Calculated properties

We ran r2SCAN meta-GGA on Sc32AuSb31 (space group Im-3m) and found that its formation energy from the elements is -0.67 eV per atom.